DFT results

r2SCAN gives ScNi4Ga intermetallic [Cmmm, #65] a DOS within ~0.2 eV of E_F of 0.585 states/eV per atom, a direction-averaged Drude plasma frequency of 3.899 eV and a ρ_0λ averaged over transport directions of 13.34 10⁻¹⁶ Ω m². r2SCAN-L predicts that 2H-VSe2 [P63/mmc] has a DOS within ~0.2 eV of E_F of 0.133 states/eV per atom, a spin polarisation near the Fermi level of -42.14 % and a maximum atom-resolved spin moment of 1.032 μ_B. PBEsol gives La2Pd2PAsO2 [P4mm, #99] a DOS within ~0.2 eV of E_F of 0.389 states/eV per atom, a Hill-averaged shear modulus G_H of 43.79 GPa, a Hill Young's modulus E_H of 114.1 GPa, an elastic constant C11 of 187.6 GPa, an elastic constant C12 of 60.16 GPa and an elastic constant C13 of 72.41 GPa. WC predicts that MgYPt4 [F-43m] (on the lattice of MgYNi4) has a DOS within ~0.2 eV of E_F of 0.371 states/eV per atom. r2SCAN predicts that Ta5Ru [Cmmm] has a DOS within ~0.2 eV of E_F of 0.769 states/eV per atom, a direction-averaged Drude plasma frequency of 6.179 eV and a ρ_0λ averaged over transport directions of 7.946 10⁻¹⁶ Ω m². PBEsol predicts that SnGeSi6 [R3] has a DOS within ~0.2 eV of E_F of 0.178 states/eV per atom. MS1 predicts that Mn2Ni3Ag intermetallic [P4/mmm, #123] has a DOS within ~0.2 eV of E_F of 0.374 states/eV per atom, a spin polarisation near the Fermi level of -11.33 % and a maximum atom-resolved spin moment of 3.656 μ_B. OFR2 gives NbMo3Ru4 intermetallic [P-6m2, #187] a DOS within ~0.2 eV of E_F of 0.968 states/eV per atom. WC gives Ni2AuGa intermetallic [P4/mmm, #123] ((001) plane strained biaxially by -2.4%) a DOS within ~0.2 eV of E_F of 0.432 states/eV per atom, an average electron speed at the Fermi level of 2.024 10⁵ m/s, an energy difference ΔE with respect to the unstrained lattice of 10.05 meV per atom and a mean biaxial stress (tension positive) of -5.382 GPa. r2SCAN gives ordered Mo0.5W1.5Nb [P4/mmm, #123] a DOS within ~0.2 eV of E_F of 0.403 states/eV per atom. TM predicts that Ti2CSb [P63/mmc, #194] has a DOS within ~0.2 eV of E_F of 0.654 states/eV per atom. HISS+SOC gives La2Ni2Sn [Immm] (on the lattice of La2Pd2Sn) a DOS within ~0.2 eV of E_F of 0.231 states/eV per atom. MS2 gives CaAuGaAl2 intermetallic [I4mm, #107] a DOS within ~0.2 eV of E_F of 0.330 states/eV per atom. r2SCAN predicts that ZnNi2Ga intermetallic [P4/mmm, #123] has a DOS within ~0.2 eV of E_F of 0.516 states/eV per atom and an average electron speed at the Fermi level of 4.915 10⁵ m/s. r2SCAN-L predicts that Sr2N2Cl [C2/c, #15] (-3% biaxial strain parallel to (001), zero out-of-plane strain) has a DOS within ~0.2 eV of E_F of 0.437 states/eV per atom. optB88-vdW gives CaRh2GaSi (calcium rhodium gallium silicide) [I4mm, #107] (at 15 GPa) a DOS within ~0.2 eV of E_F of 0.407 states/eV per atom. PBEsol predicts that ordered SrMg0.5Zn0.5 [R3m, #160] has a DOS within ~0.2 eV of E_F of 1.061 states/eV per atom, an average electron speed at the Fermi level of 3.531 10⁵ m/s, a Hill-averaged shear modulus G_H of 4.57 GPa, a Hill Young's modulus E_H of 12.59 GPa, an elastic constant C11 of 28.92 GPa and an elastic constant C12 of 20.88 GPa. PBEsol predicts that Au4SnSiBi4 [Pm, #6] ((001) plane strained biaxially by -0.75%) has a DOS within ~0.2 eV of E_F of 0.468 states/eV per atom, an energy difference ΔE with respect to the unstrained lattice of 0.497 meV per atom and a mean biaxial stress (tension positive) of -0.427 GPa. PBEsol predicts that CaAlF6 (calcium aluminum fluoride) [Fm-3m, #225] has a DOS within ~0.2 eV of E_F of 1.377 states/eV per atom. PBEsol gives MgPd5Se (magnesium palladium selenide) [P4/mmm, #123] (at the lattice parameters of MgPd5Te) a DOS within ~0.2 eV of E_F of 0.308 states/eV per atom. r2SCAN gives Zr2VSi2 (zirconium vanadium silicide) [P4/mbm, #127] (at the lattice parameters of Nb2VSi2) a DOS within ~0.2 eV of E_F of 0.462 states/eV per atom. AM05 predicts that Pd [R-3m, #166] has a DOS within ~0.2 eV of E_F of 2.306 states/eV per atom, an average electron speed at the Fermi level of 2.261 10⁵ m/s and an E − E_fcc of 28.61 meV per atom. LDA predicts that TiCuB [Cmcm] (-0.75% biaxial strain in the (001) plane) has a DOS within ~0.2 eV of E_F of 0.357 states/eV per atom, an energy difference ΔE with respect to the unstrained lattice of 1.520 meV per atom and a mean biaxial stress (tension positive) of -3.183 GPa. r2SCAN gives Ti3Nb3Au2 [R32] a DOS within ~0.2 eV of E_F of 0.621 states/eV per atom.